## Pd3AuB (space group Amm2)
r2SCAN meta-GGA results
enthalpy of formation: -0.17 eV/atom

## RhIr2Pt (space group Pmm2)
r2SCAN meta-GGA results
enthalpy of formation: 0.00 eV/atom